First-principles data

crystal & space group & system & functional & remark & result \\
\hline
Heusler Cu$_{2}$HfAl & - & - & r²SCAN+SOC & not checked against measurements & resistivity–mean free path product, constant-λ approximation 11.8 ×10⁻¹⁶ Ω m² \\
Lu$_{6}$Ni$_{2}$Ga intermetallic & Immm, orthorhombic & r2SCAN structure, axes a < b < c & LAK & - & product of bulk resistivity and electron mean free path for current along a, with constant mean free path 22.7 ×10⁻¹⁶ Ω m²; ρλ along the b axis at constant λ 37.7 ×10⁻¹⁶ Ω m²; ρλ along the c axis at constant λ 50.9 ×10⁻¹⁶ Ω m²; resistivity-mean free path product ρλ in the constant-λ approximation (from the orientationally averaged conductivity) 33.3 ×10⁻¹⁶ Ω m² \\
LaNi2Si2 & I4/mmm & r2SCAN structure & r2SCAN meta-GGA & - & product of bulk resistivity and electron mean free path for current along a, with constant mean free path 12.1 ×10⁻¹⁶ Ω m²; ρλ along the c axis at constant λ 10.3 ×10⁻¹⁶ Ω m²; resistivity-mean free path product ρλ in the constant-λ approximation (from the orientationally averaged conductivity) 11.4 ×10⁻¹⁶ Ω m² \\
tantalum molybdenum nitride TaMoN & P4/nmm, tetragonal & - & TASK & not checked against measurements; the lattice has imaginary phonons at 295 K in one or more functionals & product of bulk resistivity and electron mean free path for current along a, with constant mean free path 9.27 ×10⁻¹⁶ Ω m²; ρλ along the c axis at constant λ 83.5 ×10⁻¹⁶ Ω m²; ρλ averaged over directions at constant λ 13.2 ×10⁻¹⁶ Ω m² \\
platinum silver silicide Pt$_{5}$AgSi & P4/mmm, tetragonal & - & HSE06 hybrid DFT & not checked against measurements & product of bulk resistivity and electron mean free path for current along a, with constant mean free path 8.94 ×10⁻¹⁶ Ω m²; ρλ along the c axis at constant λ 8.50 ×10⁻¹⁶ Ω m²; ρλ averaged over directions at constant λ 8.79 ×10⁻¹⁶ Ω m² \\
L10 AgSbTe$_{2}$ & - & r2SCAN structure & r²SCAN+SOC & without dispersion, so weakly bound layers or chains may lie too far apart; the lattice has imaginary phonons at 295 K in one or more functionals & product of bulk resistivity and electron mean free path for current along a, with constant mean free path 18.8 ×10⁻¹⁶ Ω m²; ρλ along the c axis at constant λ 25.0 ×10⁻¹⁶ Ω m²; resistivity-mean free path product ρλ in the constant-λ approximation (from the orientationally averaged conductivity) 20.5 ×10⁻¹⁶ Ω m² \\
ScAg$_{2}$ intermetallic & I4/mmm, tetragonal & r2SCAN structure & GGA-PBEsol & - & product of bulk resistivity and electron mean free path for current along a, with constant mean free path 15.8 ×10⁻¹⁶ Ω m²; ρλ along the c axis at constant λ 16.6 ×10⁻¹⁶ Ω m²; resistivity-mean free path product ρλ in the constant-λ approximation (from the orientationally averaged conductivity) 16.1 ×10⁻¹⁶ Ω m² \\
D024 TiPd3 & P63/mmc & r2SCAN structure & HSE06 hybrid DFT & - & product of bulk resistivity and electron mean free path for current along a, with constant mean free path 49.3 ×10⁻¹⁶ Ω m²; ρλ along the c axis at constant λ 25.7 ×10⁻¹⁶ Ω m²; resistivity-mean free path product ρλ in the constant-λ approximation (from the orientationally averaged conductivity) 37.7 ×10⁻¹⁶ Ω m² \\
CaPdPb intermetallic & Pnma, orthorhombic & r2SCAN structure, axes b < a < c & LAK & - & product of bulk resistivity and electron mean free path for current along a, with constant mean free path 26.5 ×10⁻¹⁶ Ω m²; ρλ along the b axis at constant λ 19.2 ×10⁻¹⁶ Ω m²; ρλ along the c axis at constant λ 17.4 ×10⁻¹⁶ Ω m²; resistivity-mean free path product ρλ in the constant-λ approximation (from the orientationally averaged conductivity) 20.4 ×10⁻¹⁶ Ω m² \\
barium copper antimonide BaCu$_{2}$Sb$_{2}$ & P4/nmm, tetragonal & r2SCAN structure & LAK & - & product of bulk resistivity and electron mean free path for current along a, with constant mean free path 15.0 ×10⁻¹⁶ Ω m²; ρλ along the c axis at constant λ 55.1 ×10⁻¹⁶ Ω m²; resistivity-mean free path product ρλ in the constant-λ approximation (from the orientationally averaged conductivity) 19.8 ×10⁻¹⁶ Ω m² \\
Y$_{2}$Ni$_{2}$In intermetallic & P4/mbm, tetragonal & r2SCAN structure & GGA-PBEsol & - & product of bulk resistivity and electron mean free path for current along a, with constant mean free path 16.6 ×10⁻¹⁶ Ω m²; ρλ along the c axis at constant λ 12.7 ×10⁻¹⁶ Ω m²; resistivity-mean free path product ρλ in the constant-λ approximation (from the orientationally averaged conductivity) 15.1 ×10⁻¹⁶ Ω m² \\
L10 PtCd & - & - & RPBE & not checked against measurements & product of bulk resistivity and electron mean free path for current along a, with constant mean free path 13.3 ×10⁻¹⁶ Ω m²; ρλ along the c axis at constant λ 9.68 ×10⁻¹⁶ Ω m²; ρλ averaged over directions at constant λ 11.8 ×10⁻¹⁶ Ω m² \\
orthorhombic PtSi & Pnma & r2SCAN structure, axes b < a < c & r²SCAN+SOC & the lattice has imaginary phonons at 295 K in one or more functionals & product of bulk resistivity and electron mean free path for current along a, with constant mean free path 15.1 ×10⁻¹⁶ Ω m²; ρλ along the b axis at constant λ 18.4 ×10⁻¹⁶ Ω m²; ρλ along the c axis at constant λ 18.9 ×10⁻¹⁶ Ω m²; resistivity-mean free path product ρλ in the constant-λ approximation (from the orientationally averaged conductivity) 17.3 ×10⁻¹⁶ Ω m² \\
calcium nickel germanide CaNi$_{2}$Ge$_{2}$ & I4/mmm, tetragonal & r2SCAN structure & HSE06 hybrid DFT & - & product of bulk resistivity and electron mean free path for current along a, with constant mean free path 9.13 ×10⁻¹⁶ Ω m²; ρλ along the c axis at constant λ 11.0 ×10⁻¹⁶ Ω m²; resistivity-mean free path product ρλ in the constant-λ approximation (from the orientationally averaged conductivity) 9.67 ×10⁻¹⁶ Ω m² \\
Ni3Sb & Pmmn & with the a axis shorter than b & TASK & not checked against measurements & product of bulk resistivity and electron mean free path for current along a, with constant mean free path 6.80 ×10⁻¹⁶ Ω m²; ρλ along the b axis at constant λ 11.2 ×10⁻¹⁶ Ω m²; ρλ along the c axis at constant λ 8.76 ×10⁻¹⁶ Ω m²; ρλ averaged over directions at constant λ 8.57 ×10⁻¹⁶ Ω m² \\
zirconium copper phosphide Zr$_{4}$CuP & P4/mcc, tetragonal & r2SCAN structure & r2SCAN meta-GGA & - & product of bulk resistivity and electron mean free path for current along a, with constant mean free path 21.3 ×10⁻¹⁶ Ω m²; ρλ along the c axis at constant λ 12.8 ×10⁻¹⁶ Ω m²; resistivity-mean free path product ρλ in the constant-λ approximation (from the orientationally averaged conductivity) 17.5 ×10⁻¹⁶ Ω m² \\
NiAs-type ScTe & - & r2SCAN structure & LAK & without dispersion, so weakly bound layers or chains may lie too far apart & product of bulk resistivity and electron mean free path for current along a, with constant mean free path 27.4 ×10⁻¹⁶ Ω m²; ρλ along the c axis at constant λ 12.7 ×10⁻¹⁶ Ω m²; resistivity-mean free path product ρλ in the constant-λ approximation (from the orientationally averaged conductivity) 19.7 ×10⁻¹⁶ Ω m² \\
LuNi$_{2}$ Laves phase & Fd$\bar{3}$m, cubic & r2SCAN structure & LAK & - & resistivity–mean free path product, constant-λ approximation 13.9 ×10⁻¹⁶ Ω m² \\
NiAs-type NbS & P63/mmc & r2SCAN structure & HSE06 hybrid DFT & the lattice has imaginary phonons at 295 K in one or more functionals & product of bulk resistivity and electron mean free path for current along a, with constant mean free path 7.33 ×10⁻¹⁶ Ω m²; ρλ along the c axis at constant λ 9.32 ×10⁻¹⁶ Ω m²; resistivity-mean free path product ρλ in the constant-λ approximation (from the orientationally averaged conductivity) 7.89 ×10⁻¹⁶ Ω m² \\
YZnAl intermetallic & P6$_{3}$/mmc, hexagonal & r2SCAN structure & GGA-PBEsol & - & product of bulk resistivity and electron mean free path for current along a, with constant mean free path 13.8 ×10⁻¹⁶ Ω m²; ρλ along the c axis at constant λ 16.0 ×10⁻¹⁶ Ω m²; resistivity-mean free path product ρλ in the constant-λ approximation (from the orientationally averaged conductivity) 14.5 ×10⁻¹⁶ Ω m² \\
RhGe & Pnma & r2SCAN structure, axes b < a < c & r²SCAN+SOC & - & product of bulk resistivity and electron mean free path for current along a, with constant mean free path 33.2 ×10⁻¹⁶ Ω m²; ρλ along the b axis at constant λ 7.72 ×10⁻¹⁶ Ω m²; ρλ along the c axis at constant λ 19.1 ×10⁻¹⁶ Ω m²; resistivity-mean free path product ρλ in the constant-λ approximation (from the orientationally averaged conductivity) 14.2 ×10⁻¹⁶ Ω m² \\
lithium palladium hydride LiPdH & P4/mmm, tetragonal & r2SCAN structure & r2SCAN meta-GGA & - & product of bulk resistivity and electron mean free path for current along a, with constant mean free path 14.9 ×10⁻¹⁶ Ω m²; ρλ along the c axis at constant λ 14.6 ×10⁻¹⁶ Ω m²; resistivity-mean free path product ρλ in the constant-λ approximation (from the orientationally averaged conductivity) 14.8 ×10⁻¹⁶ Ω m² \\
nickel carbide Ni$_{3}$C & R$\bar{3}$c, rhombohedral & r2SCAN structure & HSE06 hybrid DFT & - & product of bulk resistivity and electron mean free path for current along a, with constant mean free path 15.2 ×10⁻¹⁶ Ω m²; ρλ along the c axis at constant λ 9.53 ×10⁻¹⁶ Ω m²; resistivity-mean free path product ρλ in the constant-λ approximation (from the orientationally averaged conductivity) 12.7 ×10⁻¹⁶ Ω m² \\
strontium gallium hydride SrGa$_{2}$H$_{2}$ & P$\bar{3}$m1, trigonal & r2SCAN structure & GGA-PBEsol & - & product of bulk resistivity and electron mean free path for current along a, with constant mean free path 105 ×10⁻¹⁶ Ω m²; ρλ along the c axis at constant λ 126 ×10⁻¹⁶ Ω m²; resistivity-mean free path product ρλ in the constant-λ approximation (from the orientationally averaged conductivity) 112 ×10⁻¹⁶ Ω m² \\